DFT results

rev-vdW-DF2//r²SCAN+rVV10 run on α-AlF3 (01-12) surface with one additional AlF3 unit on it, reaction Al(NMe2)* + 2 F* → AlF2(NMe2)(g) at the added Al atom (originally bonded to 5 F), 1.92 nm² surface cell (remark: not checked against measurements) finished: energy required for desorption of the etch product = 3.37 eV
DFT-HSE06 run on m-HfO2, S_O defect, O site with Hf coordination number 3 and average bond distance 2.08 Å, supercell moment 1 μB for charge +3, 0 μB for charge +2 (remark: it has rearranged away from the named sites; one charge is never the lowest (negative U); such energies were too low in their lab check) finished: photon energy of vertical emission on electron capture at charge +3, if radiative = 3.33 eV
r²SCAN with half a core hole run on non-crystalline Ga2O3, hydroxyl's O at interstitial H (charge +1) (remark: such values missed their lab check; a learned potential made the glass; some sites include a lasting rearrangement of the glass) finished: mean of 16 site-resolved O K-edge NEXAFS onsets (threshold of 0.25 Mb, spectra broadened by 1 eV and calibrated to the experimental peak of ZnO) = 534.45 eV, lowest O K-edge XAS onset energy among 16 sites (at a cross section of 0.25 Mb, broadened by 1 eV, aligned to the experimental ZnO peak) = 533.83 eV, photon energy at which the O K-edge absorption cross-section rises to 0.25 Mb (highest of 16 sites, 1 eV broadening, calibrated on the experimental ZnO peak) = 535.01 eV, 1σ(E_onset) for O K-edge absorption over 16 sites = 0.37 eV, centroid of the O K-edge X-ray absorption spectrum between 528 and 548 eV, broadened by 1 eV, aligned to the experimental peak of ZnO and averaged over 16 sites = 540.52 eV, minimum over 16 sites of the intensity-weighted mean energy of the O K-edge absorption in the 528–548 eV range, with 1 eV broadening and calibration to the measured ZnO peak = 540.06 eV
r²SCAN + transition-state theory with a kT/h prefactor run on a Si dangling bond (backed by two Si and one O) near the interface of SiO2 on Si(001), 1.2 Å into the Si from interface 1, total charge +1, reaction: Si-H → bare Si + H in a nearby bond (remark: one path at one site in one model; the same calculation in HSE06 missed its lab check) finished: zero-point-corrected log10 of the reverse reaction rate in s⁻¹ at 125 °C = 8.0, zero-point-corrected log10 of the reverse reaction rate in s⁻¹ at 400 °C = 10.3
B3LYP-D4/C-PCM with no outer waters run on aqueous [Al(C5H7O2)(H2O)4]²⁺, octahedral, singlet, ligand bound by 2 carbonyl O; ligand, in any protonation state: acetylacetonate finished: largest harmonic wavenumber = 3808 1/cm
DFT-r2SCAN run on near-interface Si dangling bond backed by three O, SiO2 on Si0.75Ge0.25(001) strained to Si, 3.6 Å into the amorphous SiO2 from interface 2, total charge 0, reaction: Si• + HCl → Si-Cl + H (remark: one path at one site in one model; the released atom ends up bonded, not free; an end point may not be fully relaxed; more than one step, with one saddle converged; not checked against measurements) finished: energy of the transition state with respect to the neutral dangling bond plus free HCl = 0.13 eV
r²SCAN+rVV10 run on amorphous SiO2 with 4.1 OH per 100 Å² of surface, inhibitor layer of trimethoxy(propyl)silane (bound by Si(nPr)(OMe)3 + H* → SiC5H13O2* + CH4O), lateral cell area 1.45 nm², 0.7 molecules per square nanometre (remark: one patch of a glass that a learned potential made; the slab has a lower form; this layer may not form) finished: mean Si-O bond length to the surface = 1.64 angstrom, mean Bader charge of the largest adsorbed fragment of a molecule = 0.90 e, change in the surface-normal dipole moment per cell compared with the uninhibited surface, positive if its positive end is on the vacuum side = -0.02 e Å
PBE0-D3(BJ)//ωB97X-D3(BJ) run on the gas-phase dissociative electron attachment e⁻ + AlMe2(NHtBu) → AlMe2⁻ + NHtBu (remark: not checked against measurements) finished: Eth (thermochemical, 0 K) = 3.38 eV